SiF2* on Si-terminated PtSi(011) (setting with b < a < c) by detailed balance with unit sticking on rev-vdW-DF2 (remark: this method missed its lab check on binding energies) => log10(kd/s⁻¹) for desorption at 200 °C -2.4, log10(kd/s⁻¹) for desorption at 300 °C 0.9, log10(kd/s⁻¹) for desorption at 400 °C 3.3
CH3C(O)NCH2 adsorbate on Ru(0001) by detailed balance with unit sticking on RPBE//rev-vdW-DF2 (remark: the same calculation in rev-vdW-DF2 missed its lab check on binding energies) => log10(kd/s⁻¹) for desorption at 200 °C 3.4, log10(kd/s⁻¹) for desorption at 300 °C 6.1, log10(kd/s⁻¹) for desorption at 400 °C 8.0
cyclo[CH2CH2CH2CH2CHCH] adsorbed on Cu(111) by detailed balance with unit sticking on r²SCAN+rVV10//rev-vdW-DF2 (remark: the same calculation in rev-vdW-DF2 missed its lab check on binding energies) => log10(kd/s⁻¹) for desorption at 200 °C 7.7, log10(kd/s⁻¹) for desorption at 300 °C 9.1, log10(kd/s⁻¹) for desorption at 400 °C 10.0
SiO/Al3Sc(111) with mixed Al/Sc termination by detailed balance with unit sticking on r²SCAN+rVV10//rev-vdW-DF2 (remark: the same calculation in rev-vdW-DF2 missed its lab check on binding energies) => log10(kd/s⁻¹) for desorption at 200 °C -14.8, log10(kd/s⁻¹) for desorption at 300 °C -9.5, log10(kd/s⁻¹) for desorption at 400 °C -5.7
NbCl4 adsorbed on Si-terminated NbSi2(10-12) by detailed balance with unit sticking on RPBE//rev-vdW-DF2 (remark: the same calculation in rev-vdW-DF2 missed its lab check on binding energies) => log10(kd/s⁻¹) for desorption at 200 °C 6.2, log10(kd/s⁻¹) for desorption at 300 °C 8.4, log10(kd/s⁻¹) for desorption at 400 °C 9.8
CH2CCH2 adsorbate on Ir(211) by detailed balance with unit sticking on rev-vdW-DF2 (remark: this method missed its lab check on binding energies) => log10(kd/s⁻¹) for desorption at 200 °C -13.2, log10(kd/s⁻¹) for desorption at 300 °C -7.8, log10(kd/s⁻¹) for desorption at 400 °C -4.0
MoF3 adsorbed on Mo(111) by detailed balance with unit sticking on RPBE//rev-vdW-DF2 (remark: the same calculation in rev-vdW-DF2 missed its lab check on binding energies) => log10(kd/s⁻¹) for desorption at 200 °C -33.6, log10(kd/s⁻¹) for desorption at 300 °C -24.6, log10(kd/s⁻¹) for desorption at 400 °C -18.3
H2 adsorbed on Co/Si-terminated CoSi(100) by detailed balance with unit sticking on RPBE//rev-vdW-DF2 (remark: the same calculation in rev-vdW-DF2 missed its lab check on binding energies) => log10(kd/s⁻¹) for desorption at 200 °C 10.8, log10(kd/s⁻¹) for desorption at 300 °C 11.5, log10(kd/s⁻¹) for desorption at 400 °C 11.9
SiH3OC(CH3)(CHC(CH3)(O)) adsorbed on the Ni(111) surface by detailed balance with unit sticking on rev-vdW-DF2 (remark: this method missed its lab check on binding energies; a lower, chelated state may have been missed; some starts fell apart, so it may be short-lived) => log10(kd/s⁻¹) for desorption at 200 °C 9.2, log10(kd/s⁻¹) for desorption at 300 °C 10.6, log10(kd/s⁻¹) for desorption at 400 °C 11.5
SiHI3/C54-TiSi2(131) (Si/Ti-terminated, axis convention a < b < c) by detailed balance with unit sticking on optB88-vdW//rev-vdW-DF2 (remark: the same calculation in rev-vdW-DF2 missed its lab check on binding energies; an adsorbate has partly split; some starts fell apart, so it may be short-lived) => log10(kd/s⁻¹) for desorption at 200 °C -10.3, log10(kd/s⁻¹) for desorption at 300 °C -5.6, log10(kd/s⁻¹) for desorption at 400 °C -2.4
Al(N(CH3)2)2(CH3) adsorbed on Al-terminated Al3Ta(110) by detailed balance with unit sticking on RPBE//rev-vdW-DF2 (remark: the same calculation in rev-vdW-DF2 missed its lab check on binding energies) => log10(kd/s⁻¹) for desorption at 200 °C 7.4, log10(kd/s⁻¹) for desorption at 300 °C 9.7, log10(kd/s⁻¹) for desorption at 400 °C 11.3
H2O* on Si-terminated IrSi(011) (setting with b < a < c) by detailed balance with unit sticking on RPBE//rev-vdW-DF2 (remark: the same calculation in rev-vdW-DF2 missed its lab check on binding energies) => log10(kd/s⁻¹) for desorption at 200 °C 12.7, log10(kd/s⁻¹) for desorption at 300 °C 13.1, log10(kd/s⁻¹) for desorption at 400 °C 13.4
AlH2(dmap) adsorbed on Al/Ni-terminated NiAl(110), dmap: 1-dimethylamino-2-propoxide by detailed balance with unit sticking on optB88-vdW//rev-vdW-DF2 (remark: the same calculation in rev-vdW-DF2 missed its lab check on binding energies) => log10(kd/s⁻¹) for desorption at 200 °C -4.3, log10(kd/s⁻¹) for desorption at 300 °C -0.5, log10(kd/s⁻¹) for desorption at 400 °C 2.2
SiCl3CH2CHCH2/CoSi2(110) with mixed Co/Si termination by detailed balance with unit sticking on optB88-vdW//rev-vdW-DF2 (remark: the same calculation in rev-vdW-DF2 missed its lab check on binding energies) => log10(kd/s⁻¹) for desorption at 200 °C 4.2, log10(kd/s⁻¹) for desorption at 300 °C 6.8, log10(kd/s⁻¹) for desorption at 400 °C 8.6
Si2H6 on Si-terminated Mo3Si(110) by detailed balance with unit sticking on r²SCAN+rVV10//rev-vdW-DF2 (remark: the same calculation in rev-vdW-DF2 missed its lab check on binding energies; an adsorbate has partly split) => log10(kd/s⁻¹) for desorption at 200 °C -1.6, log10(kd/s⁻¹) for desorption at 300 °C 1.7, log10(kd/s⁻¹) for desorption at 400 °C 4.1
CH3NCCH2 on the Sc/Si-terminated ScSi(010) surface (c < a < b setting) by detailed balance with unit sticking on rev-vdW-DF2 (remark: this method missed its lab check on binding energies) => log10(kd/s⁻¹) for desorption at 200 °C -10.6, log10(kd/s⁻¹) for desorption at 300 °C -5.6, log10(kd/s⁻¹) for desorption at 400 °C -2.1
AlHF2 adsorbed on Al-terminated RuAl(100) by detailed balance with unit sticking on optB88-vdW//rev-vdW-DF2 (remark: the same calculation in rev-vdW-DF2 missed its lab check on binding energies) => log10(kd/s⁻¹) for desorption at 200 °C -8.0, log10(kd/s⁻¹) for desorption at 300 °C -3.6, log10(kd/s⁻¹) for desorption at 400 °C -0.5
CH3OH(ads) on β-Mo2N(001) (Mo/N-term.) by detailed balance with unit sticking on optB88-vdW//rev-vdW-DF2 (remark: the same calculation in rev-vdW-DF2 missed its lab check on binding energies) => log10(kd/s⁻¹) for desorption at 200 °C 6.0, log10(kd/s⁻¹) for desorption at 300 °C 7.7, log10(kd/s⁻¹) for desorption at 400 °C 8.9
CH3I adsorbed on the Si-terminated (112) surface of tetragonal MoSi2 by detailed balance with unit sticking on optB88-vdW//rev-vdW-DF2 (remark: the same calculation in rev-vdW-DF2 missed its lab check on binding energies) => log10(kd/s⁻¹) for desorption at 200 °C 9.4, log10(kd/s⁻¹) for desorption at 300 °C 10.2, log10(kd/s⁻¹) for desorption at 400 °C 10.8
cyclo[C(CH3)CH2CH2CH2CH] adsorbed on Pt(111) by detailed balance with unit sticking on optB88-vdW//rev-vdW-DF2 (remark: the same calculation in rev-vdW-DF2 missed its lab check on binding energies) => log10(kd/s⁻¹) for desorption at 200 °C 1.8, log10(kd/s⁻¹) for desorption at 300 °C 4.7, log10(kd/s⁻¹) for desorption at 400 °C 6.7
C2H6 adsorbed on Si-terminated ZrSi2(021) (axes c < a < b) by detailed balance with unit sticking on rev-vdW-DF2 (remark: this method missed its lab check on binding energies) => log10(kd/s⁻¹) for desorption at 200 °C 12.0, log10(kd/s⁻¹) for desorption at 300 °C 12.2, log10(kd/s⁻¹) for desorption at 400 °C 12.3
HCN/Ti5Si3(0001) with mixed Si/Ti termination by detailed balance with unit sticking on r²SCAN+rVV10//rev-vdW-DF2 (remark: the same calculation in rev-vdW-DF2 missed its lab check on binding energies; run without spin, with rev-vdW-DF2's change with spin added; the program warned about an electronic state) => log10(kd/s⁻¹) for desorption at 200 °C -29.2, log10(kd/s⁻¹) for desorption at 300 °C -21.1, log10(kd/s⁻¹) for desorption at 400 °C -15.4
Al(N(CH3)2)2(EtCp) adsorbed on Al/Ir-terminated IrAl(110) by detailed balance with unit sticking on rev-vdW-DF2 (remark: this method missed its lab check on binding energies) => log10(kd/s⁻¹) for desorption at 200 °C -16.3, log10(kd/s⁻¹) for desorption at 300 °C -9.7, log10(kd/s⁻¹) for desorption at 400 °C -5.1
AlI3 adsorbed on Al/Co-terminated CoAl(110) by detailed balance with unit sticking on r²SCAN+rVV10//rev-vdW-DF2 (remark: the same calculation in rev-vdW-DF2 missed its lab check on binding energies; an adsorbate has partly split; the slab's lower magnetic state isn't used) => log10(kd/s⁻¹) for desorption at 200 °C -23.2, log10(kd/s⁻¹) for desorption at 300 °C -16.2, log10(kd/s⁻¹) for desorption at 400 °C -11.2
TiF4/γ-TiAl(110) (Al-terminated) by detailed balance with unit sticking on r²SCAN+rVV10//rev-vdW-DF2 (remark: the same calculation in rev-vdW-DF2 missed its lab check on binding energies; the slab's lower magnetic state isn't used) => log10(kd/s⁻¹) for desorption at 200 °C -12.5, log10(kd/s⁻¹) for desorption at 300 °C -7.2, log10(kd/s⁻¹) for desorption at 400 °C -3.6
SiH4* on NiSi(010) (Ni/Si termination, cell with b < a < c) by detailed balance with unit sticking on optB88-vdW//rev-vdW-DF2 (remark: the same calculation in rev-vdW-DF2 missed its lab check on binding energies; some starts fell apart, so it may be short-lived) => log10(kd/s⁻¹) for desorption at 200 °C 9.0, log10(kd/s⁻¹) for desorption at 300 °C 10.2, log10(kd/s⁻¹) for desorption at 400 °C 11.0
chd adsorbed on Al-terminated Al3Ti(110), chd: 1,3-cyclohexadiene by detailed balance with unit sticking on rev-vdW-DF2 (remark: this method missed its lab check on binding energies) => log10(kd/s⁻¹) for desorption at 200 °C 8.9, log10(kd/s⁻¹) for desorption at 300 °C 10.2, log10(kd/s⁻¹) for desorption at 400 °C 11.1
Ni(Me-amd)2 adsorbed on Si-terminated NiSi2(111), Me-amd: N,N'-dimethylacetamidinate by detailed balance with unit sticking on rev-vdW-DF2 (remark: this method missed its lab check on binding energies) => log10(kd/s⁻¹) for desorption at 200 °C -19.9, log10(kd/s⁻¹) for desorption at 300 °C -12.8, log10(kd/s⁻¹) for desorption at 400 °C -7.8
chd adsorbed on Ru/Si-terminated CsCl-type RuSi(110), chd: 1,3-cyclohexadiene by detailed balance with unit sticking on rev-vdW-DF2 (remark: this method missed its lab check on binding energies) => log10(kd/s⁻¹) for desorption at 200 °C 2.6, log10(kd/s⁻¹) for desorption at 300 °C 5.3, log10(kd/s⁻¹) for desorption at 400 °C 7.1
CH3CHCH2 adsorbate on W(110) by detailed balance with unit sticking on RPBE//rev-vdW-DF2 (remark: the same calculation in rev-vdW-DF2 missed its lab check on binding energies) => log10(kd/s⁻¹) for desorption at 200 °C 8.7, log10(kd/s⁻¹) for desorption at 300 °C 10.3, log10(kd/s⁻¹) for desorption at 400 °C 11.4
HfBr3/HfN(100) with mixed Hf/N termination by detailed balance with unit sticking on optB88-vdW//rev-vdW-DF2 (remark: the same calculation in rev-vdW-DF2 missed its lab check on binding energies) => log10(kd/s⁻¹) for desorption at 200 °C -27.2, log10(kd/s⁻¹) for desorption at 300 °C -19.3, log10(kd/s⁻¹) for desorption at 400 °C -13.8
atomic Cl adsorbed on Ni-terminated δ-Ni2Si(100) (axes b < a < c) by detailed balance with unit sticking on r²SCAN+rVV10//rev-vdW-DF2 (remark: the same calculation in rev-vdW-DF2 missed its lab check on binding energies) => log10(kd/s⁻¹) for desorption at 200 °C -24.5, log10(kd/s⁻¹) for desorption at 300 °C -17.7, log10(kd/s⁻¹) for desorption at 400 °C -13.0